Computed values

compound; system; theory; remark; result
NH3-aided aqueous reaction of water with the InAs model cluster In(OH)2(H2O)-AsH2 that breaks the In–As bond; 3 further explicit waters, etchant at 1 mol/L, a path on which the metal first binds the new group; ωB97M-V/C-PCM//B3LYP-D4; "this method missed its lab check; in ωB97M-V/SMD it lies below a neighboring minimum, so is no barrier from that side; includes the metal's uptake of water; the metal may hold too few waters"; TS4 Gibbs energy ΔG referenced to the separate reactants at 25 °C (In–As bond rupture) 41.5 kJ mol⁻¹
Si-O bond breaking by aqueous HF etchant in a SiF3-OB(OH)2 cluster model of BSG (borosilicate glass); 3 further explicit waters, etchant at 1 mol/L, associative path; r2SCAN-D4/SMD//B3LYP-D4; this method missed its lab check; "TS4 Gibbs energy ΔG referenced to the separate reactants at 25 °C (Si–O bond rupture) 5.9 kJ mol⁻¹; ΔGPC relative to isolated reactants (T = 25 °C) -14.1 kJ mol⁻¹"